DFT results

crystal	system	theory	remark	B–N distance (attacked atom to leaving atom) [Å]	B–O distance (attacked atom to the molecule's O) [Å]	separation between the incoming molecule's O and the transferred H [Å]	distance between the leaving N and the transferred H [Å]
amorphous SiBCN with 8% H (modelled as Si28B24N54C8H10)	reaction B-N + H2O → B-OH + H-N of one molecule with one B-N bond, at one 1.44 Å bond picked for a low product, with the attacked B bonded to 2 N and 1 C, and the leaving N to 1 H and 2 B at angles of 104° and 114° to the bond, with the molecule beside it, before it reacts	r2SCAN+rVV10	the glass is a bond-switching model	1.43	2.88	0.98	3.38